Simulation summary

Within PET-OMat-S (machine-learned potential), V5HfN6 in P-6m2, #187 is found to have a minimum optical phonon frequency ω_min at the Γ point (imaginary modes negative) of 73.25 cm^-1.

cooperite (platinum(II) sulfide) (-3% (100) biaxial strain) was studied in MACE-MPA-0 (machine-learned potential), where its minimum optical phonon frequency ω_min at the Γ point (imaginary modes negative) equals 91.71 cm^-1.

Within DFT (PBEsol), o-hafnium oxide in Pca2_1, #29 (uniaxial strain ε = +2.4% along [100]) is found to have a minimum optical phonon frequency ω_min at the Γ point (imaginary modes negative) of 118.0 cm^-1.

NiAl in R-3m was studied in PET-OMat-S (machine-learned potential), where its minimum optical phonon frequency ω_min at the Γ point (imaginary modes negative) equals 193.0 cm^-1.

Within DFT (PBEsol), WN (tungsten mononitride) in P6_3mc, #186 is found to have a minimum optical phonon frequency ω_min at the Γ point (imaginary modes negative) of 83.63 cm^-1.

Within r2SCAN meta-GGA, Al2GaB2As5 in Imm2, #44 (-3% [100] uniaxial strain, lateral dimensions fixed) is found to have a minimum optical phonon frequency ω_min at the Γ point (imaginary modes negative) of 70.56 cm^-1.

Within r2SCAN meta-GGA, GaInSc2O6 in P-3m1, #164 is found to have a minimum optical phonon frequency ω_min at the Γ point (imaginary modes negative) of 83.39 cm^-1.

AlGa3N4 in P-43m, #215 (+1.6% (001) biaxial strain) was studied in PET-MAD-S 1.6+D3(BJ) (machine-learned potential), where its minimum optical phonon frequency ω_min at the Γ point (imaginary modes negative) equals 196.1 cm^-1.

2H-copper scandium oxide was studied in DFT (PBEsol), where its minimum optical phonon frequency ω_min at the Γ point (imaginary modes negative) equals 51.31 cm^-1, its average high-frequency dielectric constant equals 6.048, its n_avg (long-wavelength limit, mean over directions) equals 2.459 and its birefringence Δn (n_e − n_o) equals -0.163.

GaSc6N7 in Immm, #71 was studied in SevenNet-0+D3(BJ) (machine-learned potential), where its minimum optical phonon frequency ω_min at the Γ point (imaginary modes negative) equals 107.9 cm^-1.

ZnMg3S4 in Pm-3m, #221 (-1.5% (001) biaxial strain) was studied in DFT (PBE) (remark: doubtful), where its minimum optical phonon frequency ω_min at the Γ point (imaginary modes negative) equals 30.71 cm^-1.

ZnCo3N in Pm-3m, #221 was studied in DFT (PBE), where its minimum optical phonon frequency ω_min at the Γ point (imaginary modes negative) equals 158.0 cm^-1.